Simulation summary

Crystal; System; Theory; Remark; top of the occupied states relative to that of the polar Pca2_1 phase, anion-aligned [eV]; Conduction band edge relative to that of the polar Pca21 phase, with levels aligned at the anions [eV]
monoclinic (P21/c) Hf0.5Zr0.5O2 with N on 1.56% of the anion sites and F on 1.56% of the anion sites; stress-free, one quasi-random Hf16Zr16O62NF cell; HSE06 on r2SCAN+rVV10 geometries; not checked against measurements; 0.00; -0.27
tetragonal (P42/nmc) ZrO2 with Sr on 6.25% of the cation sites and Mo on 6.25% of the cation sites; stress-free, one quasi-random Zr28Sr2Mo2O64 cell; HSE06 on r2SCAN+rVV10 geometries; not checked against measurements; -0.09; 0.20
HfO2 with the monoclinic P21/c structure and dual cation substitution by Y (9.38%) and V (9.38%); zero external stress, random alloy modelled by one Hf26Y3V3O64 SQS; HSE06 on r2SCAN+rVV10 geometries; not checked against measurements; 0.12; 0.02
antipolar orthorhombic (Pbca) Hf0.5Zr0.5O2 with K on 6.25% of the cation sites and compensating vacancies on 4.69% of the O sites; stress-free, one quasi-random Hf15Zr15K2O61 cell; HSE06 on r2SCAN+rVV10 geometries; "not checked against measurements; a more distorted form of the stress-free polar phase is lower"; -0.05; 0.08
Hf0.5Zr0.5O2 in the tetragonal P42/nmc phase with 12.5% yttrium and 6.25% tungsten substitution on the cation sublattice; zero external stress, random alloy modelled by one Hf13Zr13Y4W2O64 SQS; HSE06 on r2SCAN+rVV10 geometries; "not checked against measurements; the tetragonal cell is distorted, and is tetragonal only on average"; -0.14; 0.49
Si/Ce-codoped HfO2 in the antipolar Pbca phase, 3.12 cation% Si and 3.12 cation% Ce; zero external stress, random alloy modelled by one Hf30SiCeO64 SQS; HSE06 on r2SCAN+rVV10 geometries; not checked against measurements; 0.08; 0.09
monoclinic (P21/c) ZrO2 with Y on 6.25% of the cation sites and Mo on 3.12% of the cation sites; stress-free, one quasi-random Zr29Y2MoO64 cell; HSE06 on r2SCAN+rVV10 geometries; not checked against measurements; -0.01; -0.08